Calculated properties

[optB88-vdW//rev-vdW-DF2] reaction cyclo[C(CH(CH3)2)CHCH2C(CH3)CHCH]* → cymene* + H* on Ru(10-11), cymene: p-cymene (remark: not checked against measurements): reaction energy (each species adsorbed separately) = -0.69 eV
[optB88-vdW//rev-vdW-DF2] the reaction MoOI* → MoO* + I* on Mo(111) (remark: this method puts whole depositions too far uphill): reaction energy (each species adsorbed separately) = -0.09 eV